DFT results

LuPtBi [P42/mmc] by DFT-PBEsol → density 13.05 g/cm³, mean distance to the nearest neighbour 2.886 Å, lattice constant a 4.579 Å, lattice constant c 7.027 Å, mean distance from the Lu site to its 10 nearest neighbours 3.152 Å
PbSO4 [Pmn21] by DFT-PBE → density 5.348 g/cm³, mean distance to the nearest neighbour 1.661 Å, lattice constant a 7.421 Å, lattice constant b 5.034 Å, lattice constant c 5.041 Å, mean distance from the Pb site to its 6 nearest neighbours 2.649 Å; vs experiment: PbSO4 (anglesite, Pnma): density = 6.38 g/cm³ (measured specific gravity)
TiNiCuGa [P4mm] by DFT-PBE → density 7.232 g/cm³, mean distance to the nearest neighbour 2.574 Å, lattice constant a 3.110 Å, lattice constant c 5.694 Å, mean distance from the Ga site to its 14 nearest neighbours 2.810 Å
MnSbS2Br [C2/m], spins alternating (001) planes by DFT-PBEsol → density 4.912 g/cm³, mean distance to the nearest neighbour 2.513 Å
NaHgBr2 [R-3m] by DFT-r2SCAN → density 5.576 g/cm³, mean distance to the nearest neighbour 3.012 Å, lattice constant a 4.301 Å, lattice constant c 21.38 Å, mean distance from the Hg site to its 6 nearest neighbours 3.153 Å
fcc Ba by DFT-PBEsol → density 3.872 g/cm³, mean distance to the nearest neighbour 4.367 Å, lattice constant a 6.176 Å, mean distance from the Ba site to its 12 nearest neighbours 4.367 Å; vs experiment: Ba (Im-3m): density = 3.595 g/cm³ (293 K)
rhombohedral BiAlO3 [R3c], at 2.5 GPa, initial structure P1 by DFT-PBE → density 8.418 g/cm³, mean distance to the nearest neighbour 1.983 Å, shortest distance from Bi to another atom 2.353 Å; vs experiment: BiAlO3 (perovskite, R3c) at ambient pressure: density = 8.201 g/cm³ (from unit-cell volume)
HfGeSi2O8 [P3m1] by DFT-r2SCAN → density 2.937 g/cm³, mean distance to the nearest neighbour 1.670 Å, lattice constant a 5.468 Å, lattice constant c 9.506 Å, mean distance from the Hf site to its 4 nearest neighbours 1.895 Å
Ba2GaPO6 [Pmm2] by DFT-PBE → density 5.607 g/cm³, mean distance to the nearest neighbour 1.919 Å, lattice constant a 3.689 Å, lattice constant b 7.468 Å, lattice constant c 5.068 Å, mean distance from the P site to its 5 nearest neighbours 1.693 Å
InB3N4 [C2/m] by rev-vdW-DF2 → density 3.974 g/cm³, mean distance to the nearest neighbour 1.531 Å, lattice constant a 13.44 Å, lattice constant b 2.630 Å, lattice constant c 9.930 Å, β of the conventional cell 104.5 °
Tl3Mg [P63/mmc] by DFT (LDA) → density 10.50 g/cm³, mean distance to the nearest neighbour 3.265 Å, lattice constant a 6.603 Å, lattice constant c 5.339 Å, mean distance from the Mg site to its 12 nearest neighbours 3.285 Å
Cd3Be3S5Se [P3m1] by DFT-PBEsol → density 4.248 g/cm³, mean distance to the nearest neighbour 2.231 Å, lattice constant a 3.775 Å, lattice constant c 19.12 Å, mean distance from the Be site to its 4 nearest neighbours 2.219 Å